| crystal | functional | interface energy E_int [J/m^2] |
|---|---|---|
| interface between VIr₃ and AlSb(110) | r2SCAN meta-GGA | 0.72 |
| PdPb2 on c-BN(001) | r2SCAN meta-GGA | 4.92 |
| interface between HfZn₂ and ZnO(10-10) | r2SCAN meta-GGA | -0.30 |
| Nb5Sb4 on CdSe(0001) | r2SCAN meta-GGA | 0.52 |
| IrGa on α-Ga2O3(0001) | r2SCAN meta-GGA | 1.04 |
| interface between YSi and GaAs(110) | r2SCAN meta-GGA | -0.62 |
| interface between FeZn₁₃ and α-Ga₂O₃(0001) | r2SCAN meta-GGA | 1.01 |
| interface between LaTe and GaN(0001) | r2SCAN meta-GGA | 1.46 |
| CoSi2 on CdZnTe2(001) | r2SCAN meta-GGA | 1.32 |
| interface between HfIr₃ and SiGe(001) | r2SCAN meta-GGA | 0.32 |
| interface between Ni₃Sn₄ and GaSb(001) | r2SCAN meta-GGA | 0.67 |
| IrSi on β-Ga2O3(001) | r2SCAN meta-GGA | 0.81 |
| C49-TiSi2 on H-terminated diamond(001) | r2SCAN meta-GGA | 1.63 |
| interface between MoNi₄ and Ge(110) | r2SCAN meta-GGA | 0.52 |
| Pd5B2 on 4H-SiC(0001) | r2SCAN meta-GGA | 1.27 |
| interface between NiZn and ZnTe(110) | r2SCAN meta-GGA | 1.11 |